First-principles data

LuCN2F (Cmcm), on the lattice of LaCN2F by DFT (r2SCAN) → mean distance to the nearest neighbour 1.687 Å, mean distance from the Lu site to its 9 nearest neighbours 2.615 Å
LaY4Ag (P4/mmm) by DFT (r2SCAN) → resistivity times mean free path, ρλ (along c) 21.82 10⁻¹⁶ Ω m²
Sb2O2Se (P21/m) by rVV10 → mean electron effective mass 0.68 m_e
BaYCuS3 (Cmcm), +2.25% shear strain between [001] and [010] by DFT (PBEsol) (remark: doubtful) → static dielectric constant 15.0
SO2Cl2 (Fdd2), at 2 GPa by r²SCAN+D3(BJ) (remark: doubtful) → lattice constant c 5.594 Å
RhPdNi2Ge2 (P4mm) by MACE-MPA-0 (machine-learned potential) → formation energy -0.44 eV/atom
TaIrCu (Imm2) by hybrid DFT (HSE06) → formation energy -0.42 eV/atom
LaInTe2 (R3m) by PET-MAD-S 1.6 (machine-learned potential) → elastic constant C44 11.80 GPa, Poisson's ratio (Hill average) 0.285, longitudinal speed of sound in a polycrystal 2.747 km/s, transverse speed of sound in a polycrystal 1.507 km/s, elastic Debye temperature 148.3 K
La2Pd2SnAs (P-6m2), at 2 GPa by rVV10 → computed band gap 0.00 eV
CoAl2 (Fm-3m) by MS-PBEl → density of states within about 0.4 eV of the Fermi level 0.589 states/eV per atom
PtSi2 (Fm-3m) by vdW-DF2 → volume 18.0 Å³/atom
Ba2ZnF6 (P-3m1), -0.75% uniaxial strain along [0001] by HSE06+BSE → binding energy of the lowest direct exciton 1.740 eV, refractive index at 589 nm with excitons 1.657
K4NaLi3S2Se2 (Fmm2) by DFT (r2SCAN) → mean electron effective mass 0.32 m_e
Y4AsBiSb2 (Cmmm), -3.6% biaxial strain in the (001) plane by r²SCAN+SOC → density of states within about 0.2 eV of the Fermi level 0.139 states/eV per atom, energy relative to the unstrained cell 33.57 meV/atom, mean in-plane stress, positive in tension -5.462 GPa
Sr2AlTaO6 (R-3) by hybrid DFT (HSE06) → computed band gap 5.27 eV
CuGa2AsS2 (I-4m2), -1% uniaxial strain along [100] by PET-MAD-S 1.6+D3(BJ) (machine-learned potential) → energy relative to the unstrained cell 0.699 meV/atom, uniaxial stress, positive in tension -1.083 GPa